First-principles data

When NbTaAl6 (C2/m) is calculated with r²SCAN (remark: doubtful), the electron-phonon coupling constant λ is 0.104 and the electronic mean free path at room temperature is 39.27 nm.